compound & space group & theory & crystal density [g/cm3] & decomposition energy (negative if stable) [meV per atom] & cohesive energy (E_coh) [eV/atom] & D(EF) [per eV per atom] \\
\hline
NpB6 & Pm-3m & DFT-r2SCAN & 7.25 & -31 & 6.40 & 0.25 \\